LaAgOSe (P4/nmm), Ca substituting for Ag, 1 in 8 by HSE06 (remark: doubtful: it includes the strain energy of another functional's geometry) → substitution energy E_sub -0.81 eV